SnO2 (P42/mnm) with H on 1.56% of the O sites (8.6×10²⁰ cm⁻³), periodic array of neutral dopants, at the undoped r2SCAN lattice, no spin-orbit coupling
functional: DFT (r2SCAN)
remark: not checked against measurements
cell volume times rms matrix element of the dopant potential between conduction states separated by 0.66 Å⁻¹ and lying 1.28 eV from the band edge: 190 eV Å³

InGaZnO₄ (space group R3m) with 4% Al substitution on the In sublattice (4.9×10²⁰ cm⁻³), layered Ga/Zn ordering, periodically repeated neutral impurities, r2SCAN lattice of the pure host crystal, spin-orbit coupling not included
functional: TASK on r2SCAN geometries
remark: not checked against measurements
cell volume times rms matrix element of the dopant potential between conduction states separated by 0.50 Å⁻¹ and lying 0.80 eV from the band edge: 38 eV Å³

InGaZnO₄ (space group R3m) with 6.25% Si substitution on the In sublattice (7.7×10²⁰ cm⁻³), layered Ga/Zn ordering, periodically repeated neutral impurities, r2SCAN lattice of the pure host crystal, spin-orbit coupling not included
functional: DFT (r2SCAN)
remark: not checked against measurements
cell volume times rms matrix element of the dopant potential between conduction states separated by 0.60 Å⁻¹ and lying 1.09 eV from the band edge: 22 eV Å³

GaAs (F-43m) at 6.25% Al occupancy of the Ga site (1.4×10²¹ Al atoms per cm³), periodic charge-neutral doping, pristine r2SCAN lattice constants, SOC not included
functional: TASK on r2SCAN geometries
remark: not checked against measurements
cell volume times rms matrix element of the dopant potential between conduction states separated by 1.11 Å⁻¹ and lying 0.41 eV from the band edge: 45 eV Å³

Si₃Ge (P-4m2) doped with antimony to 3.8×10²⁰ cm⁻³ (3.12% of the germanium sites), ordered alloy, neutral dopants in a periodic supercell, undoped r2SCAN lattice parameters, without SOC
functional: LAK on r2SCAN geometries
remark: not checked against measurements
cell volume times rms matrix element of the dopant potential between conduction states separated by 0.57 Å⁻¹ and lying 0.21 eV from the band edge: 4 eV Å³

β-Ga2O3 (C2/m) with Hf on 1.67% of the Ga sites (6.3×10²⁰ cm⁻³), periodic array of neutral dopants, site beside 6 O, at the undoped r2SCAN lattice, no spin-orbit coupling
functional: LAK on r2SCAN geometries
remark: not checked against measurements
cell volume times rms matrix element of the dopant potential between conduction states separated by 0.56 Å⁻¹ and lying 0.92 eV from the band edge: 10 eV Å³

InAs (F-43m) at 6.25% S occupancy of the As site (1.1×10²¹ S atoms per cm³), neutral dopant repeated periodically, cell clamped at the dopant-free r2SCAN+rVV10 lattice, SO coupling ignored
functional: LAK on r2SCAN geometries
remark: not checked against measurements
cell volume times rms matrix element of the dopant potential between conduction states separated by 1.03 Å⁻¹ and lying 1.19 eV from the band edge: 54 eV Å³

β-Ga₂O₃ (C2/m) with substitutional Ti_Ga at a concentration of 1.6×10²¹ cm⁻³ (4.17% of Ga sites), periodically repeated neutral dopants, site with 6 O neighbors and point symmetry m, r2SCAN lattice constants of the pristine host, no SOC
functional: LAK on r2SCAN geometries
remark: not checked against measurements; dopant states pin the Fermi level, so the carrier count is an estimate
cell volume times rms matrix element of the dopant potential between conduction states separated by 0.67 Å⁻¹ and lying 1.21 eV from the band edge: 42 eV Å³

P6_3mc ZnO with a substitutional Ti_Zn concentration of 8.8×10²⁰ cm⁻³ (2.08% of Zn sites), periodic charge-neutral doping, pristine r2SCAN lattice constants, SOC not included
functional: TASK on r2SCAN geometries
remark: not checked against measurements
cell volume times rms matrix element of the dopant potential between conduction states separated by 0.60 Å⁻¹ and lying 1.05 eV from the band edge: 34 eV Å³

Si-doped SnO₂ (P42/mnm, 2.08% of Sn sites substituted, 5.7×10²⁰ cm⁻³), periodic charge-neutral doping, pristine r2SCAN lattice constants, SOC not included
functional: TASK on r2SCAN geometries
remark: not checked against measurements
cell volume times rms matrix element of the dopant potential between conduction states separated by 0.57 Å⁻¹ and lying 1.07 eV from the band edge: 51 eV Å³

3C-SiC (F-43m) containing 1.5×10²¹ cm⁻³ of substitutional Te_C (3.12% of the C sublattice), periodic charge-neutral doping, pristine r2SCAN lattice constants, SOC not included
functional: HSE06 on r2SCAN geometries
remark: not checked against measurements
cell volume times rms matrix element of the dopant potential between conduction states separated by 1.44 Å⁻¹ and lying 0.00 eV from the band edge: 200 eV Å³

GaAs (F-43m) at 6.25% Bi occupancy of the As site (1.4×10²¹ Bi atoms per cm³), periodic charge-neutral doping, pristine r2SCAN lattice constants, SOC not included
functional: TASK on r2SCAN geometries
remark: not checked against measurements
cell volume times rms matrix element of the dopant potential between conduction states separated by 1.11 Å⁻¹ and lying 0.41 eV from the band edge: 23 eV Å³

Bi-doped SiGe (F-43m, 2.2×10²⁰ cm⁻³, 0.926% of Si sites substituted), ordered alloy, neutral dopants in a periodic supercell, undoped r2SCAN lattice parameters, without SOC
functional: TASK on r2SCAN geometries
remark: not checked against measurements
cell volume times rms matrix element of the dopant potential between conduction states separated by 0.38 Å⁻¹ and lying 0.00 eV from the band edge: 94 eV Å³

Si₃Ge (P-4m2) doped with arsenic to 3.8×10²⁰ cm⁻³ (3.12% of the germanium sites), ordered alloy, neutral dopants in a periodic supercell, undoped r2SCAN lattice parameters, without SOC
functional: HSE06 on r2SCAN geometries
remark: not checked against measurements
cell volume times rms matrix element of the dopant potential between conduction states separated by 0.57 Å⁻¹ and lying 0.21 eV from the band edge: 33 eV Å³

InGaZnO₄ (space group R3m) with 6.25% Ge substitution on the In sublattice (7.7×10²⁰ cm⁻³), layered Ga/Zn ordering, periodically repeated neutral impurities, r2SCAN lattice of the pure host crystal, spin-orbit coupling not included
functional: LAK on r2SCAN geometries
remark: not checked against measurements
cell volume times rms matrix element of the dopant potential between conduction states separated by 0.60 Å⁻¹ and lying 1.09 eV from the band edge: 37 eV Å³

Ta-doped SnO₂ (P42/mnm, 3.12% of Sn sites substituted, 8.6×10²⁰ cm⁻³), periodic charge-neutral doping, pristine r2SCAN lattice constants, SOC not included
functional: DFT (r2SCAN)
remark: not checked against measurements
cell volume times rms matrix element of the dopant potential between conduction states separated by 0.66 Å⁻¹ and lying 1.28 eV from the band edge: 4 eV Å³

β-Ga₂O₃ (C2/m) containing Al_Ga defects at 9.5×10²⁰ cm⁻³ (2.5% of all Ga sites), periodically repeated neutral dopants, site with 6 O neighbors and point symmetry m, r2SCAN lattice constants of the pristine host, no SOC
functional: HSE06 on r2SCAN geometries
remark: not checked against measurements; another form is close in energy, and other methods may prefer it
cell volume times rms matrix element of the dopant potential between conduction states separated by 0.67 Å⁻¹ and lying 1.19 eV from the band edge: 26 eV Å³

InGaZnO4 (R3m) with La on 25% of the Zn sites (3.1×10²¹ cm⁻³), crystal with Ga and Zn in separate layers, periodic array of neutral dopants, at the undoped r2SCAN lattice, no spin-orbit coupling
functional: DFT (r2SCAN)
remark: not checked against measurements
cell volume times rms matrix element of the dopant potential between conduction states separated by 1.12 Å⁻¹ and lying 2.69 eV from the band edge: 48 eV Å³

Te-doped InP (F-43m, 7.3×10²⁰ cm⁻³, 3.7% of P sites substituted), neutral dopant repeated periodically, cell clamped at the dopant-free r2SCAN+rVV10 lattice, SO coupling ignored
functional: DFT (r2SCAN)
remark: not checked against measurements
cell volume times rms matrix element of the dopant potential between conduction states separated by 0.62 Å⁻¹ and lying 0.83 eV from the band edge: 32 eV Å³

4H-SiC (P63mc) with As on 0.781% of the C sites (3.8×10²⁰ cm⁻³), periodic array of neutral dopants, site beside 4 Si (hexagonal), at the undoped r2SCAN lattice, site symmetry 3m, no spin-orbit coupling
functional: LAK on r2SCAN geometries
remark: not checked against measurements; another form is close in energy, and other methods may prefer it
cell volume times rms matrix element of the dopant potential between conduction states separated by 1.18 Å⁻¹ and lying 0.00 eV from the band edge: 170 eV Å³

SnO₂ (tetragonal, P42/mnm) with 6.25% Ce occupancy of the Sn site (1.7×10²¹ cm⁻³), periodic charge-neutral doping, pristine r2SCAN lattice constants, SOC not included
functional: LAK on r2SCAN geometries
remark: not checked against measurements
cell volume times rms matrix element of the dopant potential between conduction states separated by 0.82 Å⁻¹ and lying 1.90 eV from the band edge: 25 eV Å³

β-Ga₂O₃ (C2/m) containing Zr_Ga defects at 9.5×10²⁰ cm⁻³ (2.5% of all Ga sites), r2SCAN cell dimensions of the dopant-free crystal, periodic neutral dopants on 6-coordinate sites with O ligands, spin-orbit effects excluded
functional: LAK on r2SCAN geometries
remark: not checked against measurements
cell volume times rms matrix element of the dopant potential between conduction states separated by 0.67 Å⁻¹ and lying 1.19 eV from the band edge: 17 eV Å³

β-Ga2O3 (C2/m) with Zr on 4.17% of the Ga sites (1.6×10²¹ cm⁻³), periodic array of neutral dopants, site beside 6 O, at the undoped r2SCAN lattice, site symmetry m, no spin-orbit coupling
functional: TASK on r2SCAN geometries
remark: not checked against measurements
cell volume times rms matrix element of the dopant potential between conduction states separated by 0.67 Å⁻¹ and lying 1.21 eV from the band edge: 6 eV Å³

4H-SiC (P63mc) with Sn on 0.781% of the C sites (3.8×10²⁰ cm⁻³), periodic array of neutral dopants, site beside 4 Si (hexagonal), at the undoped r2SCAN lattice, site symmetry 3m, no spin-orbit coupling
functional: LAK on r2SCAN geometries
remark: not checked against measurements; another form is close in energy, and other methods may prefer it
cell volume times rms matrix element of the dopant potential between conduction states separated by 1.18 Å⁻¹ and lying 0.00 eV from the band edge: 140 eV Å³